DFT results

[DFT (PBEsol)] LaNi2TaO6 (#146): ΔE_f = -2.16 eV atom⁻¹
[r2SCAN meta-GGA] Pt4Ag2InGa (#123), -1% biaxial strain in the (001) plane: out-of-plane strain normal to (001) = 1.340 %
[PET-OMat-S (machine-learned potential)] CrNiCo4Al2 (#166): average volume per atom = 11.4 Å3/atom
[r2SCAN meta-GGA] CdCr2GeO6 (#146): K_0 = 210 GPa
[HLE17] Mg2BiSbO6 (#148): median optical excitation energy = 7.229 eV
[MACE-MPA-0 (machine-learned potential)] Ba2Cu2ZnO2S2 (#139): average volume per atom = 17.9 Å3/atom
[PET-MAD-S 1.6 (machine-learned potential)] MgHg3S2Se2 (#160): lowest optical phonon frequency at Γ (imaginary shown as negative) = -109.5 1/cm
[r²SCAN+SOC] NbPd2 (#71), +2.4% biaxial strain in the (001) plane, other dimensions held: average DOS within approximately ±0.2 eV of the Fermi level = 0.630 states/eV per atom, average Fermi velocity = 5.276 10⁵ m/s, total energy per atom referenced to zero strain = 25.49 meV/atom, average in-plane normal stress (+ tensile, − compressive) = 10.18 GPa
[DFT (PBEsol)] NpI3 (#176) (remark: not the ground state): magnetization M = 1.00 μB per atom
[LAK] Y3AuZn2Al3 (#189) (remark: doubtful: it includes the strain energy of another functional's geometry): ΔE_f = -0.60 eV atom⁻¹
[DFT (PBEsol)] Ni5Cu (#187): average volume per atom = 10.5 Å3/atom
[MACE-MPA-0 (machine-learned potential)] Ti2AlN (P63/mmc): average volume per atom = 13.2 Å3/atom
[HSE06 hybrid DFT] PbSnS2 (#2): calculated smallest valence-to-conduction band gap at the same k-point = 1.508 eV
[HISS] C6H16Al2Cl4N2 (#2), -1% uniaxial strain along [010]: calculated smallest valence-to-conduction band gap at the same k-point = 7.959 eV
[DFT (PBEsol)] LiInTe2 (#122), on the lattice of LiGaTe2: avg. NN distance r_NN = 2.641 angstrom, mean bond length between the In site and its 4 nearest neighbours = 2.745 angstrom
[DFT (PBEsol)] BaZrO3 (#140), +4.5% shear strain between [100] and [001]: strong optical absorption onset E_onset at 10 μm⁻¹ = 4.016 eV, R(589 nm) = 16.12 %, RI at 589 nm = 2.342, extinction coefficient at 589 nm = 0.000, RI at 193 nm = 2.217, extinction coefficient at 193 nm = 1.611
[DFT (PBEsol)] RbNaRhF6 (#149): speed of sound (shear waves, polycrystal) = 1.651 km/s, Debye temperature from elastic constants = 209.4 K
[DFT-LDA] Sc4FeSeS2 (#10): average volume per atom = 17.4 Å3/atom
[r2SCAN meta-GGA] Co2PtNi (Pmma), at 2 GPa: magnetization M = 1.21 μB per atom
[rVV10] C4H8N3O4As (#1), at 2 GPa (remark: doubtful): effective mass of electrons = 4.17 m_e
[r2SCAN meta-GGA] HfSn3O8 (P2), at 12 GPa: maximum first-shell Sn–neighbour separation r_max = 2.093 angstrom, dilatation ΔV/V = -5.436 %
[SCAN+rVV10] beta-cristobalite SiO2 (#122), -2.4% biaxial strain in the (100) plane: calculated band gap = 6.70 eV [lab value: unstrained SiO2 (phase not stated): band gap 9.0 eV (300 K)]
[HSE06 hybrid DFT] BaIrPtSe6 (#149): calculated band gap = 0.00 eV
[DFT (PBEsol)] ordered Ni3Sn0.25Si0.75 (#123): calculated band gap = 0.00 eV
[HSE06 hybrid DFT] Pb2Cd3SnS6 (P3m1): calculated band gap = 0.83 eV
[r2SCAN meta-GGA] NaGaCl3Br (#9): effective mass of electrons = 0.64 m_e
[DFT-LDA] GaSCl (#38), +0.75% biaxial strain in the (001) plane (remark: doubtful: it relaxed to a cell whose proportions differ from the given one's by over 8%): total energy per atom referenced to zero strain = 0.440 meV/atom, average in-plane normal stress (+ tensile, − compressive) = 0.631 GPa
[rVV10] C6H4FN3 (#43): ΔE_f = 0.06 eV atom⁻¹
[MACE-MPA-0 (machine-learned potential)] Ba5YC6 (C2/m): lowest optical phonon frequency at Γ (imaginary shown as negative) = 40.33 1/cm
[HSE06 hybrid DFT] Hf2NiSi2 (#12), -2.4% biaxial strain in the (001) plane: calculated band gap = 0.00 eV
[r²SCAN+SOC] Ga3AlN2As2 (#156): ΔE_f = -0.34 eV atom⁻¹
[r2SCAN meta-GGA] TiGe3 (#63): average DOS within approximately ±0.2 eV of the Fermi level = 0.341 states/eV per atom